The point defect Er(Li) in rhombohedral lithium metaniobate [R3c, No. 161] was studied in HSE06, where its ZPL for capture of a valence-band hole (initial charge state +1) equals 4.50 eV, its reorganisation energy λ for hole capture by a centre of charge +1 equals 0.49 eV, its average phonon energy for hole capture in charge state +1 equals 58 meV, its lower limit on the Huang–Rhys factor for hole capture by a center of charge +1 equals 8.4, its classical activation barrier to radiationless hole capture at a centre of charge +1 equals 8.24 eV and its emission maximum assuming radiative hole capture by a center of charge +1 equals 4.01 eV.
Within LAK on r²SCAN geometries, an O atom (bonded to 4 Zn; 2.59 Å from the defect) at an O vacancy holding two H (charge 0; as two H on metals; the missing O was bonded to 2 In and 2 Zn; nearest metals Zn at 2.1 Å, Zn at 2.1 Å, In at 2.2 Å, In at 2.8 Å and Zn at 3.2 Å) in amorphous ternary oxide containing indium and zinc in a mole ratio of 1 to 5 (remark: such values missed their lab check; a learned potential made the glass) is found to have a nuclear quadrupole coupling constant C_Q of ¹⁷O of -1.89 MHz.
Within HSE06 on r²SCAN geometries, an O atom (bonded to 2 In and 2 Ga; 3.45 Å from the defect) at interstitial H (charge +1; as a hydroxyl; nearest metals In at 2.6 Å, In at 2.6 Å, Ga at 2.6 Å, Ga at 2.7 Å and In at 3.0 Å) in amorphous In-Ga-Zn oxide (In:Ga:Zn = 3:2:1) (remark: such values missed their lab check; a learned potential made the glass) is found to have a nuclear quadrupole coupling constant C_Q of ¹⁷O of 1.45 MHz.
A Co atom (bonded to 5 C and Co) of intact adsorbed dicobalt hexacarbonyl tert-butylacetylene on pristine (0001) facet of α-phase Al2O3 (surface concentration Γ = 0.73 nm⁻²) was studied in r²SCAN+rVV10 (remark: a bond of the surface opens), where its distance from Co to its nearest bonded C neighbour equals 1.72 Å, its longest Co–C bond equals 2.05 Å, its d(Co–Co) equals 2.48 Å and its perpendicular height above the outermost heavy atom of the adsorbate-free substrate equals 3.3 Å.
The reaction FeI2* → Fe vacancy + FeI2(g) at a top Fe atom (originally bonded to 5 Cl) on FeCl2 (10-14) surface (periodic surface cell, 1.50 nm² in area) was studied in r²SCAN+rVV10 (remark: not checked against measurements; includes a rearrangement of the surface; the vacancy's form may be peculiar to r2SCAN+rVV10), where its ΔE_des of the etch product equals 2.33 eV.
Mg(Al)-Ge(Al) in wurtzite aluminium nitride (lowest-energy configuration for each charge state) was studied in r2SCAN (remark: the pair may not be bound; not checked against measurements), where its ε(-2/0) − E_v equals 4.55 eV, its d(E_T − E_V)/dp, 0/-2 level equals 29 meV/GPa and its shift per unit pressure of the (0/-2) trap depth measured from the conduction band edge, E_C − E_T equals 13 meV/GPa.
Within ωB97X-D3(BJ), the product complex of the gas-phase ligand exchange ZrH2F2 + SiH4 → ZrH3F + SiH3F (singlet) is found to have a d(Si–F) for the bond formed by the reaction of 1.66 Å and a silicon-fluorine bond order from Mayer analysis for the bond that the reaction forms of 0.83.
An F atom (bonded to 3 Cu of the surface) of the adsorbed product of the step MoF6 → MoF5* + F* on bare Cu(111) (coverage 1.14 per nm²) was studied in RPBE ΔSCF on r²SCAN+rVV10 geometries (remark: its lab check passed, but had no case like this; may be in another magnetic state; the product may have lower forms), where its F 1s core-level binding energy relative to E_F (calibrated against one experimental peak) equals 682.77 eV.
The removal of one surface atom as GeO(g) on clean Si0.5Ge0.5(100)-p(2×2) with asymmetric dimers after uptake of 9.8 O/nm² (periodic surface cell, 1.23 nm² in area) was studied in HSE06//r²SCAN+rVV10 (remark: not checked against measurements; a rebuilt layer, which a real surface needn't reach; an upper bound; one random arrangement of the alloy), where its lowest-energy removal cost among the sites examined, any ligands taken off the surface equals 5.88 eV.
Within r²SCAN+rVV10 on r²SCAN geometries, Ir_i in amorphous Zn2SiO4 (charge +3, Fermi level at the gap centre, ⟨lowest-energy site⟩ averaged over the simulation cells) (remark: not checked against measurements; a learned potential made the glass) is found to have a solution energy relative to bulk Ir of 2.72 eV and a dissolution energy with respect to a free Ir atom of -4.86 eV.
Within r2SCAN, H interstitial at the coincidence-site-lattice interface between Al3Sc(111) and O-terminated α-SiO2(0001) (quartz) (solute coverage 1 atom per 0.87 nm², 3:4 coincidence cell, 30° rotation, SiO2 strained 1.7% and 1.7%) (remark: this method missed its lab check; an idealized interface, with no sites tried inside the SiO2; the partner has distorted; a lower structure may exist; on the faces it's nearly two separate defects; the conductor would break within itself first; the fracture surfaces are metastable; the bare oxygen-rich face may have a lower form) is found to have an effect of solute on work of separation, per solute atom, Rice-Wang (positive = cohesion-enhancing, negative = embrittling), Al3Sc-side fracture surface carrying the solute of -0.11 eV and a change in ideal work of separation per unit area on solute segregation, solute remaining on the Al3Sc surface of -0.02 J/m².
Within r²SCAN+rVV10, SiH2Cl2 on F/H-terminated GaN(10-10) (one F atop every surface Ga, one H atop every surface N) (adsorbed as the whole molecule, 1.01 per square nanometre) (remark: at best metastable, as a reacted form is lower in r2SCAN+rVV10) is found to have a nearest nonbonded approach of adsorbate Cl to surface H of 2.73 Å, a maximum adsorption-induced Si–Cl bond length change of 0.009 Å and a maximum adsorption-induced Si–H bond length change of -0.006 Å.
A Zr atom (bonded to 6 O at 1.94 to 2.32 Å; 3.5 Å from the defect's centre; 1.3 Å into the amorphous ZrO2 from the interface) at interstitial H (charge +1; 4.6 Å into the amorphous ZrO2 from the interface) in a stack of amorphous ZrO2 on amorphous SiO2 was studied in r²SCAN ΔSCF on HSE06 geometries (remark: atoms' shifts narrowly missed their lab check; one small model of the interface), where its Zr 3d core-level shift relative to the same atom in the defect-free structure equals 0.24 eV.
Within RPBE//rev-vdW-DF2, the reaction HCOOH* → HCOO* + H* on Ru(0001) precovered with 1.3 cod per nm² (1.59 nm² cell, cod: 1,5-cyclooctadiene) (remark: any barrier to entering the layer is left out) is found to have a transition-state level on the energy profile, with the gas-phase reactant as zero of 0.22 eV.
single Sc atom on freestanding 1T-TiS2 monolayer with two S vacancies at nearest sites on opposite faces was studied in HSE06+rVV10 on r²SCAN+rVV10 geometries (remark: not checked against measurements; the empty opening is metastable; assumes that the spin changes freely), where its E_b for penetration through the sheet, from the landing site equals 0.79 eV.
an O vacancy near the interface of amorphous Y2O3 on amorphous SiO2 (5.6 Å into the amorphous SiO2 from interface 1, at a site bonded to 2 Si) was studied in r2SCAN (remark: one site in one model; a metastable level in HSE06; includes a wider rearrangement of the stack; an unsure charge correction; the same calculation in HSE06 missed its lab check), where its Fermi level above the amorphous Y2O3 VBM at which charge states +2 and +1 have equal formation energy equals 1.91 eV.
thermal atomic layer deposition of W on W(110) from WCl6 and CH3CH2OH, with WCl6 dosed first (doses: 10 Pa for 2 s then 100 Pa for 10 s, with 5 s purges) was studied in a mean-field microkinetic model on r²SCAN+rVV10//rev-vdW-DF2 (worse than guessing on published processes) (remark: this model missed its lab check; no growth of W, with solid WCl2 favoured; that may be false, as this functional puts deposition too far uphill), where its net areal density of W atoms added per cycle at 300 °C equals 0.00 atoms/nm².
Within r²SCAN + harmonic transition-state theory, an O vacancy near the interface of SiO2 on Si(110) (5.0 Å into the amorphous SiO2 from interface 1, total charge 0, reaction: Si-Si + H2 → Si-H + H-Si) (remark: one path at one site in one model; only H's modes are counted; no tunnelling; not checked against measurements) is found to have a hydrogen-to-deuterium isotope effect on the forward reaction rate at 125 °C of 1.8, a hydrogen-to-deuterium isotope effect on the forward reaction rate at 400 °C of 1.9, a reverse-rate isotope ratio, H over D, at T = 125 °C of 2.8 and a reverse-rate isotope ratio, H over D, at T = 400 °C of 1.9.
A Ga atom (bonded to 5 O at 1.84 to 2.16 Å) in amorphous ternary oxide containing indium and gallium in a mole ratio of 2 to 1 (defect-free quenched configuration #3) was studied in LAK on r²SCAN geometries (remark: such values missed their lab check; a learned potential made the glass), where its C_Q(⁷¹Ga) equals -26.7 MHz.
CoCp(CO)2 adsorbed on Co/Si-terminated CoSi(100) precovered with 2.6 N(CH3)2 per nm² (1.56 nm² cell) was studied in rev-vdW-DF2 (remark: this method missed its lab check on clean surfaces; an adsorbed state may be short-lived), where its energy of adsorption (negative = exothermic) equals -1.80 eV and its shift in adsorption energy vs. the clean surface (positive if weaker) equals 0.42 eV.
An added Sb atom in rhodium monosilicide (RhSi) [Pnma, No. 62] (occupying a Si site after displacing its Si atom) was studied in r2SCAN, where its QTAIM atomic charge q(Sb) equals 0.59 e, its local magnetic moment on Sb equals 0 μ_B, its defect relaxation volume equals 25.3 Å^3, its shortest Sb-Rh interatomic distance equals 2.57 Å and its shortest Sb-Si interatomic distance equals 2.78 Å.
Within rev-vdW-DF2, the reaction CH3* → CH2* + H* on Si-terminated C54-TiSi2(111) precovered with 10.3 CH3 per nm² (slab area 1.36 × 10⁻¹⁴ cm² per cell) (remark: this method missed its lab check on clean surfaces' barriers; the layer has a lower arrangement that the search missed; the surface itself rearranges; counts from the reactant's rearranged layer; may include a further rebuilding of the surface) is found to have a transition-state energy relative to that on the clean surface, both referenced to the gas phase of 0.81 eV.
Within HSE06, the point defect Sn(Al) in InAl3As4 [P-43m, No. 215] (alloy with an ordered atomic arrangement) is found to have a shortest Sn–As bond length, q = +1 of 2.60 Å, an off-center distance of the Sn dopant, charge state +1 of 0.00 Å, a shortest Sn–As bond length, q = 0 of 2.68 Å, an off-center distance of the Sn dopant, charge state 0 of 0.05 Å, a shortest Sn–As bond length, q = -1 of 2.63 Å and an off-center distance of the Sn dopant, charge state -1 of 1.30 Å.
Within RPBE, Ag at the Mo(110)/bcc Ta(110) coincidence interface (solute coverage 1 atom per 0.63 nm², 9:8 coincidence cell, 19.5° rotation, Ta strained 1.1% and 1.1%) (remark: not checked against measurements; an idealized interface, with no sites tried inside the Ta; an atom of the conductor has entered the other material) is found to have a segregation energy at the preferred site with respect to the substitutional position in bulk Mo (negative = exothermic) of -0.53 eV.
Within r²SCAN on HSE06 geometries, Fe on Ga's site next to interstitial Li in beta-Ga2O3 [C2/m] (charge +1, spin 5/2, on the Ga site with 6 O at a mean 2.00 Å, about C1 symmetry) is found to have a net spin magnetization summed over all Fe sites of 4.21 electrons, a net spin magnetization summed over all Ga sites of 0.04 electrons, a net spin magnetization summed over all Li sites of 0.01 electrons and a net spin magnetization summed over all O sites of 0.75 electrons.
Within r2SCAN, O on P's site next to Zn on Ga's site in zinc-blende GaP [F-43m] (in its lowest form at each charge) (remark: the pair may not be bound; not checked against measurements) is found to have an ε(-2/0) − E_v of 1.64 eV, a d(E_T − E_V)/dp, 0/-2 level of -7 meV/GPa and a shift per unit pressure of the (0/-2) trap depth measured from the conduction band edge, E_C − E_T of -12 meV/GPa.
Within PBEsol, the band of the rock of CH2 bonded to C and N (mixed with the rock of CH3 bonded to C; the lower in wavenumber of 2 such; 4 modes per cell) at the reacting site after the step Hf(NEtMe)4 → Hf(NEtMe)3* + NEtMe* on bare Ge(100), with buckled dimers (p(2×2)) (1.3 nm² cell) (remark: another conformer than in r2SCAN+rVV10; the product may have lower forms) is found to have an intensity-weighted ⟨ν̃_harm⟩ of 760 cm^-1.
Ta on Rh's site in RhAl [Pm-3m] was studied in r2SCAN (remark: not checked against measurements), where its heat of solution of tantalum (references: bulk Ta and bulk Rh) equals 3.54 eV.
Within DD-RSH-CAM, Rh on B's site in cubic BAs [F-43m] (remark: less sure for a partly filled d or f shell; a charge may not be stable) is found to have an ε(+1/+2) − E_v of 0.05 eV and an E_c − ε(+1/+2) of 1.75 eV.
diffusion of Mg in bulk bcc Mo was studied in PBEsol (remark: the same calculation in r2SCAN missed its lab check), where its ΔE_sub of Mg relative to the most stable Mg state there equals 0.00 eV and its excess energy of the Mg_Mo–V_Mo defect complex over the most favorable Mg state there equals 2.84 eV.
Within r2SCAN, an Al vacancy near the pseudomorphic Al0.5Ga0.5N/GaN(0001) interface (3.5 Å inside Al0.5Ga0.5N, measured from interface 2 with the N-polar (000-1) face of GaN, bonded to 4 N) (remark: one site in one model; the defect moves or rebonds away from this site; a broken-symmetry spin state; the same calculation in HSE06 missed its lab check) is found to have an effective electron correlation energy, U_eff, of the defect in charge state +1 of 0.24 eV.
the reaction Zr(cyclo[CCHCHCHCH])(N(CH3)2)3* → Zr(N(CH3)2)3* + cyclo[CCHCHCHCH]* on Al-terminated D023-ZrAl3(110) was studied in harmonic transition-state theory on RPBE//rev-vdW-DF2, where its log₁₀ of the forward rate constant k_f (s⁻¹) at 200 °C equals 4.5, its log₁₀ of the forward rate constant k_f (s⁻¹) at 300 °C equals 5.8, its log₁₀ of the forward rate constant k_f (s⁻¹) at 400 °C equals 6.8 and its log10 of the reverse reaction rate per site in s⁻¹ at unit coverages and 300 °C equals 3.0.